LAK gives GaNbO4 (F-43m, no. 216) (+1.5% uniaxial strain along [110], other dimensions held) a calculated smallest valence-to-conduction band gap at the same k-point of 5.135 eV.

rVV10 gives Au4H4SeS3 (Cm) (-2.4% biaxial strain in the (100) plane, other dimensions held) a calculated smallest valence-to-conduction band gap at the same k-point of 1.592 eV.

r2SCAN+rVV10 gives KAlTe2 (I-42d, no. 122) a calculated smallest valence-to-conduction band gap at the same k-point of 2.658 eV.

TASK predicts that zinc-blende CdTe (F-43m, no. 216) (+2.25% shear strain between [001] and [110]) has a calculated smallest valence-to-conduction band gap at the same k-point of 1.846 eV. Experimentally, unstrained CdTe (zinc blende, F-43m) has a band gap of 1.5 eV.

HSE06 gives Ba2SrWO6 (Fm-3m, no. 225) a calculated smallest valence-to-conduction band gap at the same k-point of 4.323 eV.

evGW@r2SCAN gives K2CaPbO4 (P2/m, no. 10) a calculated smallest valence-to-conduction band gap at the same k-point of 3.343 eV.

HSE06+D3 gives TeS2 (R-3m, no. 166) (-2% biaxial strain in the (0001) plane) a calculated smallest valence-to-conduction band gap at the same k-point of 1.185 eV, a total energy per atom referenced to zero strain of 7.627 meV atom⁻¹ and an average in-plane stress (tensile positive) of -2.570 GPa.

PBEsol predicts that TlPO4 (I-4, no. 82) has a calculated smallest valence-to-conduction band gap at the same k-point of 2.713 eV.

HSE06 gives InGa5Al2Sb8 (R3m, no. 160) a calculated smallest valence-to-conduction band gap at the same k-point of 0.546 eV.

r2SCAN0 gives ScO2 (C2/m, no. 12) (+3% uniaxial strain along [100]) a calculated smallest valence-to-conduction band gap at the same k-point of 6.483 eV.

HSE06 gives Ga3GeCN3 (Pm) (at 1.5 GPa) a calculated smallest valence-to-conduction band gap at the same k-point of 3.296 eV.

HSE06 predicts that SnGeN2 (I-42d) (remark: doubtful) has a calculated smallest valence-to-conduction band gap at the same k-point of 1.090 eV.

HSE06 predicts that NaCuHgSnSe4 (I-4, no. 82) (+2.4% biaxial strain in the (110) plane, other dimensions held) has a calculated smallest valence-to-conduction band gap at the same k-point of 0.837 eV, a total energy per atom referenced to zero strain of 8.146 meV atom⁻¹ and an average in-plane stress (tensile positive) of 2.118 GPa.

r2SCAN gives Mg2ZnO3 (Immm, no. 71) (-0.8% uniaxial strain along [001]) a calculated smallest valence-to-conduction band gap at the same k-point of 4.426 eV.

LDA gives SrMg3S4 (P4/mmm, no. 123) a calculated smallest valence-to-conduction band gap at the same k-point of 2.254 eV.

GW (G₀W₀@r2SCAN) gives C40 CrSi2 (P6222) a calculated smallest valence-to-conduction band gap at the same k-point of 0.813 eV. Measurements on it find a smallest direct gap of 0.67 eV (optical absorption).

DD-r2SCANH predicts that Na3TaSSe3 (R3m, no. 160) (on the lattice of Ag3TaSSe3) has a calculated smallest valence-to-conduction band gap at the same k-point of 4.999 eV.

DSH predicts that Na2InGaH4 (Amm2, no. 38) (+1.6% uniaxial strain along [001]) has a calculated smallest valence-to-conduction band gap at the same k-point of 1.880 eV.

HLE17 predicts that CdGa4P4S (R3m, no. 160) has a calculated smallest valence-to-conduction band gap at the same k-point of 1.836 eV.

r2SCAN predicts that CsY2TlSe4 (P-6m2, no. 187) has a calculated smallest valence-to-conduction band gap at the same k-point of 2.744 eV.

DD-RSH-CAM+SOC gives LaMoN3 (Pmc21) (+0.8% uniaxial strain along [010]) a calculated smallest valence-to-conduction band gap at the same k-point of 2.192 eV.

LDA gives MgZn3Se2Te2 (Amm2) a calculated smallest valence-to-conduction band gap at the same k-point of 0.953 eV.

N12-SX predicts that K2HfH6 (P-62m, no. 189) has a calculated smallest valence-to-conduction band gap at the same k-point of 5.357 eV.

LDA predicts that CF5NS2 (P-1, no. 2) has a calculated smallest valence-to-conduction band gap at the same k-point of 3.113 eV.